First-principles data

CdInAlGeN$_{4}$ (Pc) by r2SCAN+rVV10 -> formation energy -0.54 eV/atom
lanthanum tantalate (C2/c) by HSE06 -> formation energy -3.36 eV/atom
Mg$_{2}$CdAs$_{2}$ (P6$_{3}$mc) by r2SCAN -> formation energy -0.56 eV/atom
Pb$_{2}$Hf$_{2}$Ge$_{11}$O$_{30}$ (P-31m) by r2SCAN+rVV10 -> formation energy -2.02 eV/atom
Ag$_{2}$SiTe$_{3}$ (Imm2) by r2SCAN+rVV10 -> formation energy -0.04 eV/atom
W$_{2}$O$_{7}$ (I-4) by r2SCAN -> formation energy -2.04 eV/atom
Mg3HfPd4Cd2 (C2/m) by PBEsol -> formation energy -0.56 eV/atom
Ti$_{4}$Ta$_{2}$C$_{4}$As$_{3}$ (P-6m2) by r2SCAN -> formation energy -0.83 eV/atom
Na$_{2}$Tl$_{5}$Ag$_{3}$Mg$_{2}$Hg$_{2}$S$_{14}$ (C222) by r2SCAN -> formation energy -0.54 eV/atom
Ni5CuZn2N (P4/mmm) by r2SCAN -> formation energy -0.17 eV/atom
Rb$_{4}$Sn$_{2}$Te$_{7}$ (C2) by r2SCAN+rVV10 -> formation energy -0.74 eV/atom
La$_{3}$BeN$_{3}$ (P4/mmm) by r2SCAN -> formation energy -1.33 eV/atom